Computed values

cubic CmO₂ (Fm3̄m), (110) facet, 9.5 Å slab by PBEsol+SOC (remark: doubtful) -> DOS near E_F (about ±0.2 eV) 0.789 states/eV per atom
CaCuBi (P63mc), (10-10) surface, 8.0 Å film by HSE (remark: doubtful: it includes the strain energy of another functional's geometry) -> γ_surf 0.9 J m-2
tetragonal Ba₂Zn (I4/mcm), (101) facet, 11.0 Å slab by r²SCAN -> DOS near E_F (about ±0.2 eV) 1.415 states/eV per atom
hexagonal SrAuAs (P6₃/mmc), Cuᵢ⁰ center, pure-element reservoirs, 24-atom supercell by GGA-PBEsol -> formation enthalpy 2.0 eV